Computed values

TiPtTe4 (P2/m) by vdW-DF-cx => density of states within about 0.2 eV of the Fermi level 0.569 states/eV per atom, largest spin moment on one atom 0.046 μB
ZrTaGe2 (Cmmm, orthorhombic), at 5 gigapascals by PBE => density of states within about 0.2 eV of the Fermi level 0.431 states/eV per atom, mean Fermi velocity 5.373 10⁵ m/s
Na4PNF2 (P3m1, trigonal), at 9 gigapascals by LDA => density of states within about 0.2 eV of the Fermi level 0.144 states/eV per atom
Cu2VGe (P4/mmm, tetragonal), constrained to the VZn2Ge lattice by PBE => density of states within about 0.2 eV of the Fermi level 0.627 states/eV per atom, mean Fermi velocity 2.858 10⁵ m/s
WNbS4 (Cm, monoclinic) by vdW-DF-C09 => density of states within about 0.2 eV of the Fermi level 0.458 states/eV per atom
Cr6GaAl (Pm-3), on the lattice of Mo6GaAl by r2SCAN (remark: doubtful) => density of states within about 0.2 eV of the Fermi level 0.832 states/eV per atom
SnWS4 (P3m1) by SCAN => density of states within about 0.2 eV of the Fermi level 0.215 states/eV per atom
Ti2TaNbSi4 (Pmm2, orthorhombic) by PW91 => density of states within about 0.2 eV of the Fermi level 0.537 states/eV per atom
MnBiO2S (P4mm, tetragonal) by PBE => density of states within about 0.2 eV of the Fermi level 0.135 states/eV per atom, spin polarisation near the Fermi level 100 %, largest spin moment on one atom 3.185 μB
GaRuBi2O6 (P4/mmm, tetragonal), at 8 gigapascals by PBE+U => density of states within about 0.2 eV of the Fermi level 0.342 states/eV per atom, spin polarisation near the Fermi level -16.66 %, largest spin moment on one atom 0.762 μB
TaNbCo6 (P-6m2), +1.5% uniaxial strain along [11-20], other dimensions held by PBEsol => density of states within about 0.2 eV of the Fermi level 1.009 states/eV per atom
NiRuGe2 (P21/m, monoclinic), -1.2% (001) biaxial strain by rSCAN => density of states within about 0.2 eV of the Fermi level 0.281 states/eV per atom, energy relative to the unstrained cell 3.310 meV/atom, mean in-plane stress, positive in tension -3.156 GPa
V2HfC2Si (P3m1, trigonal), (0001) plane strained biaxially by -3.6%, remaining dimensions unchanged by AM05 => density of states within about 0.2 eV of the Fermi level 0.680 states/eV per atom
MoNbN2 (P-6m2, hexagonal), at 10 gigapascals by rev-vdW-DF2 => density of states within about 0.2 eV of the Fermi level 0.379 states/eV per atom
Ti4CN (I-4m2, tetragonal), (001) plane strained biaxially by +1%, remaining dimensions unchanged by rSCAN => density of states within about 0.2 eV of the Fermi level 0.504 states/eV per atom, energy relative to the unstrained cell 3.825 meV/atom, mean in-plane stress, positive in tension 4.809 GPa
Nb4CN2 (I4/mmm, tetragonal) by WC => density of states within about 0.2 eV of the Fermi level 0.472 states/eV per atom